1. a-InGaZnO4 model prepared by cooling at 3 K/ps, O atom (bonded to 2 Ga and 1 Zn; 3.25 Å from the defect) at an O vacancy with one H 3.7 Å away (charge -1; as H on metal; the missing O was bonded to 1 In, 1 Ga and 2 Zn; the metals nearest to the vacant site are Ga at 1.2 Å, Ga at 1.7 Å, Ga at 2.8 Å, Zn at 3.0 Å and In at 3.3 Å): r2SCAN (remark: such values missed their lab check; a learned potential made the glass; it may ionize in a larger cell; metals trap two of the electrons, and in HSE06 such forms are almost never as stable as charge +1) nuclear quadrupole coupling constant C_Q of ¹⁷O 5.12 MHz, η_Q 0.48
2. amorphous oxide of Ga and Zn in the atomic ratio 1:1, O atom (bonded to 2 Ga and 1 Zn at 1.85 to 1.95 Å) (the lower in coupling of 2 such), quenched sample no. 8, free of defects: r2SCAN (remark: such values missed their lab check; a learned potential made the glass) nuclear quadrupole coupling constant C_Q of ¹⁷O 4.91 MHz, η_Q 0.54
3. amorphous oxide of Ga and Zn in the atomic ratio 5:1, O atom (bonded to 3 Ga; 3.53 Å from the defect) at an O vacancy with one H 4.0 Å away (charge +1; as H on metal; the missing O was bonded to 3 Ga; the metals nearest to the vacant site are Ga at 1.7 Å, Ga at 2.1 Å, Ga at 2.4 Å, Ga at 3.0 Å and Ga at 3.4 Å): LAK on r2SCAN geometries (remark: such values missed their lab check; a learned potential made the glass; includes a lasting rearrangement of the glass) nuclear quadrupole coupling constant C_Q of ¹⁷O 5.45 MHz
4. amorphous In-Zn oxide (In:Zn = 1:5), O atom (bonded to 1 In and 4 Zn; 1.79 Å from the defect) at an O vacancy holding two H (charge +2; as one H on metal and a hydroxyl; the missing O was bonded to 2 In and 2 Zn; nearest metals Zn at 1.8 Å, In at 2.4 Å, In at 2.4 Å, Zn at 2.8 Å and Zn at 3.6 Å): LAK on r2SCAN geometries (remark: such values missed their lab check; a learned potential made the glass; the sign means little, as η is near 1) nuclear quadrupole coupling constant C_Q of ¹⁷O -2.47 MHz
5. amorphous oxide of In and Zn in the atomic ratio 1:3, O atom (bonded to 3 In and 1 Zn at 1.95 to 2.32 Å), quenched sample no. 7, free of defects: HSE06 on r2SCAN geometries (remark: such values missed their lab check; a learned potential made the glass) nuclear quadrupole coupling constant C_Q of ¹⁷O 2.24 MHz
6. amorphous In-Ga-Zn oxide (In:Ga:Zn = 1:2:1), O atom (bonded to 2 In and 1 Zn at 1.98 to 2.10 Å), defect-free, quenched sample 5: r2SCAN (remark: such values missed their lab check; a learned potential made the glass) nuclear quadrupole coupling constant C_Q of ¹⁷O 5.66 MHz, η_Q 0.58
7. amorphous oxide of In and Zn in the atomic ratio 1:2, O atom (bonded to 2 In and 2 Zn at 1.98 to 2.24 Å), quenched sample no. 7, free of defects: r2SCAN (remark: such values missed their lab check; a learned potential made the glass) nuclear quadrupole coupling constant C_Q of ¹⁷O -3.04 MHz, η_Q 0.68
8. non-crystalline In–Ga–Zn oxide with [In]:[Ga]:[Zn] = 2:1:3, O atom (bonded to 2 In and 2 Zn; 3.08 Å from the defect) at an O vacancy holding one H (charge -1; as H on metal; the missing O was bonded to 3 In and 1 Zn; nearest metals In at 2.0 Å, In at 2.1 Å, Zn at 2.4 Å, Zn at 3.2 Å and Zn at 3.2 Å): r2SCAN (remark: such values missed their lab check; a learned potential made the glass; it may ionize in a larger cell; metals trap two of the electrons, and in HSE06 such forms are almost never as stable as charge +1; includes a lasting rearrangement of the glass; the sign means little, as η is near 1) nuclear quadrupole coupling constant C_Q of ¹⁷O 2.92 MHz, η_Q 0.96